First-principles data

Si vacancy near the interface in a HfO2/SiO2/Si(110) stack, 6.5 Å into the Si from interface 4, the lower (110) face of Si against SiO2, at a site bonded to 4 Si; HISS (remark: one site in one model; shallow levels aren't counted; a nearby site is lower; a lower state of another sort isn't counted); stable charge with the Fermi level at the VBM of Si 1 e; stable charge with the Fermi level at the CBM of Si -2 e
a Si vacancy near the interface of SiO2 on Si(001) (model 3), 7.6 Å into the Si from interface 1, at a site bonded to 4 Si; TASK (remark: one site in one model; shallow levels aren't counted); stable charge with the Fermi level at the VBM of Si 0.00 e; stable charge with the Fermi level at the CBM of Si -2 e